bare m-HfO$_{2}$(001) surface, O atom (bonded to C and Si; one of 2 alike) of intact adsorbed Si(OEt)4, areal coverage of 0.95 per square nanometer by r²SCAN ΔSCF on r²SCAN+rVV10 geometries (remark: its lab check passed, but had no case like this; the surface is metastable, as it has a lower form; partly dissociated, with a bond stretched by over 18%; at best metastable, as a reacted form is lower) => O 1s binding energy (referenced to the vacuum level of the adsorbate-free surface, calibrated to one measured line) 537.66 eV, O 1s CLS relative to the substrate component 1.62 eV, O 1s initial-state shift vs. the substrate line 0.30 eV, O 1s final-state shift vs. the substrate line 1.32 eV
α-cristobalite SiO2(101) with 4.9 single silanols per nm², O atom (in C4H9O2Sb; bonded to C and Sb; accepting an H bond from O; one of 2 alike) of the adsorbed product of the step O-Sb(OEt)2* + H → O-Sb(OEt)(OCHMe)* + H2 (earlier: Sb(OEt)3 binds at O-H and loses OEt as EtOH), coverage 0.61 per nm² by HSE06 ΔSCF on r²SCAN+rVV10 geometries (remark: its lab check passed, but had no case like this; the product may have lower forms; less sure, as electrons probably drifted into a level that the hole pulls down) => O 1s binding energy (referenced to the vacuum level of the adsorbate-free surface, calibrated to one measured line) 537.15 eV, O 1s CLS relative to the substrate component -0.80 eV